Computed values

tetragonal Ni9TaZn2 (P4/mmm), Ga atom occupying a Zn lattice site, 1 out of 8 by PET-OMat-S (machine-learned potential) => energy of substitution -0.68 eV
tetragonal AgAl8Ti2W (P4mm), Cd atom occupying an Al lattice site (next to 8 Al and 4 W), 1 out of 16 by DFT-PBEsol => energy of substitution 0.71 eV
monoclinic ordered In0.75Ga0.25Se (Cm), Zn atom occupying an In lattice site (site 3 of 3), 1 out of 12 by r2SCAN+rVV10 (remark: doubtful: it includes the strain energy of another functional's geometry) => energy of substitution 0.65 eV
MoReS2Te2 (P3m1), Bi substituting for Re (site 1 of 2), 1 in 6 by rVV10 => energy of substitution 0.81 eV
Sc3Pd2Zn7 (C2/m), Pt substituting for Pd, 1 in 6 by hybrid DFT (HSE06) => energy of substitution -0.31 eV
hexagonal vanadium monoselenide (VSe) (P6_3/mmc), P atom occupying a vanadium lattice site, 1 out of 18 by DFT (r2SCAN) (remark: not the ground state) => energy of substitution 3.03 eV
trigonal ordered Si1.5Sn0.5C (P3m1), O atom occupying a C lattice site (site 2 of 4), 1 out of 12 by hybrid DFT (HSE06) (remark: doubtful: it includes the strain energy of another functional's geometry) => energy of substitution -2.86 eV
hexagonal BiCuSr (P-6m2), Sn atom occupying a Bi lattice site, 1 out of 8 by SG4 => energy of substitution 0.18 eV
orthorhombic ordered HgS0.25Se0.75 (Pmn2_1), As atom occupying a Se lattice site (site 1 of 2), 1 out of 12 by r2SCAN+D3(BJ) => energy of substitution 1.35 eV
monoclinic magnesium tungstate, Si atom occupying a W lattice site, 1 out of 4 by mBEEF (remark: doubtful: it includes the strain energy of another functional's geometry) => energy of substitution 3.08 eV
monoclinic As3GaIn3Sb (Pm), Zn atom occupying an In lattice site (next to 2 As and 2 Sb), 1 out of 12 by DFT-PBEsol => energy of substitution 0.20 eV
hexagonal CuSiY (P6_3/mmc), Sc atom occupying an Y lattice site, 1 out of 8 by MS1 (remark: doubtful: it includes the strain energy of another functional's geometry) => energy of substitution 0.41 eV
Hf4IrAs (P4/mcc), Ga substituting for As, 1 in 4 by optPBE-vdW (remark: doubtful: it includes the strain energy of another functional's geometry) => energy of substitution 0.77 eV
LaCuO3 (Ama2), Zr substituting for La, 1 in 8 by WC (remark: doubtful: it includes the strain energy of another functional's geometry) => energy of substitution -0.72 eV
trigonal AlCNNb (P3m1), Hf atom occupying a Nb lattice site (next to 1 C and 4 N), 1 out of 12 by DFT-PBEsol => energy of substitution -0.83 eV
MgZnO2 (Pmma), B substituting for Zn (site 1 of 2), 1 in 8 by DFT (r2SCAN) => energy of substitution 3.00 eV